DFT results

ZrTa3C4 (space group Cmmm); BLYP; density of states within about 0.2 eV of the Fermi level 0.320 states/eV per atom
Y2PtAg (space group Amm2); LDA; density of states within about 0.2 eV of the Fermi level 0.646 states/eV per atom; mean Fermi velocity 4.245 10⁵ m/s
SnSi3O8 (space group C2/m); B3LYP; calculated smallest direct gap 5.797 eV
CdAl2GeN4 (space group I-42m); N12; elastic constant C13 150.6 GPa; elastic constant C33 238.1 GPa; elastic constant C44 138.5 GPa; Poisson's ratio (Hill average) 0.277; longitudinal speed of sound in a polycrystal 7.668 km/s; transverse speed of sound in a polycrystal 4.256 km/s